compound  symmetry  system  theory  remark  step energy per repeat unit along the edge [meV]  step energy per unit length [meV/Å]
Ni  Fm-3m  non-close-packed step running along [11-2] on the (111) surface, unreconstructed, one layer high, from the vicinal (132) surface with terraces 4.9 Å wide  RPBE on rescaled PBEsol geometries  the same calculation in r2SCAN+rVV10 missed its lab check  705  162.1